First-principles data

compound  space group  case  functional  remark  formation energy from the elements [eV per atom]
TiNbCo4  Pmma  superlattice with 2/2 periodicity  vdW-DF-cx  doubtful: it includes the strain energy of another functional's geometry  -0.27
Ti2Zn3Rh3  R-3m  superlattice with 1/1 periodicity  PET-OMat-S (machine-learned potential)  -  -0.47
Sc2AuCd  P4/mmm  -  TM  doubtful: it includes the strain energy of another functional's geometry  -0.51
Nb2Cd3Ir3  R-3m  superlattice with 1/1 periodicity  LAK  doubtful: it includes the strain energy of another functional's geometry  0.09
Cr4AsP  P4/mmm  superlattice with 1/1 periodicity  HSE06  not the ground state; doubtful: it includes the strain energy of another functional's geometry  0.14
La2TeSO2  C2/m  superlattice with 4/4 periodicity  r2SCAN  -  -2.79
ZrSeHBr  R3m  -  r²SCAN+rVV10  doubtful: it includes the strain energy of another functional's geometry  -1.41
LiCaCl3  R3c  -  r²SCAN+D3(BJ)  doubtful: it includes the strain energy of another functional's geometry  -2.51